DFT results

[DFT (r2SCAN)] IrRh₂ (Immm): calculated E_g = 0.00 eV
[HSE06+D3(BJ)] I8BrCl3 (P1), -2.25% biaxial strain in the (100) plane, other dimensions held: lowest q = 0 optical phonon frequency ν_opt (minus sign if imaginary) = 15.78 cm⁻¹